Simulation summary

## copper(II) molybdate-III in P-1, #2
Boltzmann equation in r2SCAN+U results
remark: without scattering by spins
lattice thermal conductivity anisotropy κ_max/κ_min at room temperature (r2SCAN+U, BTE): 3.66
r2SCAN+U BTE phonon thermal conductivity κph in the direction of poorest heat conduction at room temperature: 2.26 W/mK
average κ_lat (r2SCAN+U, 300 K): 5.76 W/mK

## Ge₃O₈Sr₂ in C2/m, #12
DFT (r2SCAN) results
calculated direct band gap: 3.87 eV

## InS₄Sn₂ in C2/m, #12
r2SCAN+rVV10 results
cell volume per atom: 24.3 A^3/atom

## K2CdIn7 in P-4m2
anisotropic Eliashberg theory in r2SCAN results
anisotropic Eliashberg Tc (r2SCAN): 0.5 K

## Ta4GaSi in I422
DFT (r2SCAN) results
average interband ε2 from 800 to 2500 nm: 28.3
mean absorption cross section per unit volume of a small sphere in water at wavelengths from 700 to 1350 nm: 5.2 μm² per μm³
mean absorption cross section per unit volume of a small sphere in water at wavelengths from 400 to 700 nm: 11.1 μm² per μm³

## weberite-type La₃O₇Ta(101) surface
DFT (r2SCAN) results
remark: may be polar
surface energy γ: 1.14 J/m^2

## AgGaMg₂Te₄ in I-42m, #121
DFT (r2SCAN) results
formation energy per atom: -0.69 eV atom⁻¹

## B27 hafnium monoboride
DFT-PBEsol results
cell volume per atom: 12.7 A^3/atom

## Ba₂BiSn₂ in P4/mbm, #127
r2SCAN+rVV10 results
elastic shear modulus: 18 GPa
elastic modulus: 46 GPa

## Ca₃LiN₅Si₂ in C2/c, #15
DFT (r2SCAN) results
MFP below which phonons contribute 50% of κ_lat at room temperature (r²SCAN, BTE): 1.2 nm
four-phonon contribution to the total scattering rate of heat-carrying phonons at room temperature (BTE, r2SCAN): 26.7 %

## Ba5Nb2O9(O2) in C2/c, (001) surface
DFT (r2SCAN) results
surface energy γ: 0.62 J/m^2

## ordered Ba₀.₂₅Sr₀.₇₅TiO₃ in I4mm, #107
HSE06, on the structure from r2SCANh, of the electrons alone, at long wavelengths results
n_HSE06: 2.231
optical birefringence from the HSE06 hybrid functional: 0.047